Calculated properties

| Crystal | Space group | System | Theory | Remark | Net spin moment of the cell [μB] | Largest spin moment on one atom [μB] |
|---|---|---|---|---|---|---|
| InGaMgO4 | R3m | Cd substituting for In, 1 in 4 | PBEsol | - | 1 | 0.150 |
| aluminum(III) oxide | R3m | N-for-O substitution (site 2 of 3), biaxial ε∥ = -2% on (0001), 8.33% N | PBE | - | 0.999 | 0.467 |
| monoclinic caesium dihydrogen phosphate | P2₁/m | Si-for-P substitution, 1 out of 4 | revPBE+D3 | - | 1 | 0.106 |
| ordered Sn₀.₅Ge₀.₅O₂ | P2/c | neutral vacancy on the Sn sublattice, calculated in a cell of 24 atoms | PBEsol | - | 4 | 0.528 |
| In2Ga9GeAs12 | P3m1 | middle pair | r2SCAN+D3(BJ) | doubtful | 0.213 | 0.018 |
| MgZn₂Se₃ | P3m1 | B-for-Zn substitution (site 2 of 2), 1 out of 8 | PBEsol | doubtful: the moment doesn't fit the electron count, so bands are partly filled on this k-mesh | 0.665 | 0.113 |
| titanium(IV) oxide-II | Pbcn | neutral Li at an interstitial site, calculated in a cell of 24 atoms | PBE | - | 0.975 | 0.166 |
| CsKHI | P4mm | Te-for-I substitution, 1 out of 8 | PBEsol | - | 1 | 0.175 |
| ordered Hf₀.₅Ti₀.₅O₂ | I4̄m2 | Nb-for-Ti substitution, 1-in-5 doping, with -1.6% equibiaxial strain parallel to (001) | PBEsol | doubtful | 0.123 | 0.026 |
| ordered In₀.₅Ga₀.₅S | P6̄m2 | Zn-for-Ga substitution, 1 out of 8 | PBE+D3(BJ) | doubtful: the moment doesn't fit the electron count, so bands are partly filled on this k-mesh | 0.556 | 0.033 |
| CaC2-type barium dioxide | - | Cl-for-O substitution, 10% Cl doping | LDA | - | 0.990 | 0.411 |
| WMoS4 | P-6m2 | P substituting for S (next to 3 Mo), 25% P | PBE+D3(BJ) | doubtful | 0.111 | 0.063 |
| zinc-blende cadmium monosulfide | - | neutral vacancy on the Cd sublattice, calculated in a cell of 32 atoms | PBEsol | doubtful: the moment doesn't fit the electron count, so bands are partly filled on this k-mesh | 0.609 | 0.052 |
| Si3H | - | Sb substituting for Si (site 2 of 3) in a sheet, 1 in 24 | PBEsol | doubtful | 0.327 | 0.007 |
| CrZn₃As₂Cl₂ | Cmm2 | neutral vacancy on the As sublattice, calculated in a cell of 32 atoms | HSE06 | - | 15 | 3.463 |
| Mg2CoO4 | Fd-3m | Na substituting for Mg, 1 in 8 | PBE | doubtful | 0.004 | 2.964 |